{"formula": "Zr-Ta-Rh compound Zr2TaRh", "sg": "P4/mmm", "xc": "PBEsol", "volume [Å³/atom]": 18.4}
{"formula": "Rh2Cu", "sg": "P-3m1", "case": "Co substituting for Cu, 1 in 9", "xc": "HSEsol", "remark": "doubtful: the cells may be in different spin or electronic states, so their differences needn't come from the stated change", "density of states within about 0.4 eV of the Fermi level [states/eV per atom]": 0.651, "spin polarisation near the Fermi level [%]": -37.96, "net spin moment of the cell [μB]": 23.44}
{"formula": "ordered Cd0.25Mg0.375Hg0.125Zn0.25S", "sg": "C2", "xc": "PET-OMAD-S (machine-learned potential)", "shear modulus (Hill average) [GPa]": 19.92, "Young's modulus (Hill average) [GPa]": 53.95, "highest zone-centre vibration of the computed cell [cm⁻¹]": 358.0, "energy of mixing from CdHg2ZnS4 and CdMg2ZnS4 in the C2 structure [meV/atom]": -0.214, "Poisson's ratio (Hill average)": 0.354, "longitudinal speed of sound in a polycrystal [km/s]": 4.646}
{"formula": "ordered Cd0.8Hg0.2S0.6Se0.4", "sg": "Cm", "case": "zinc incorporated on the cadmium sublattice (ZnCd) (next to 4 Se), 1 out of 12", "xc": "PBEsol+D3(BJ)", "remark": "doubtful: it includes the strain energy of another functional's geometry", "substitution energy [eV]": -0.30}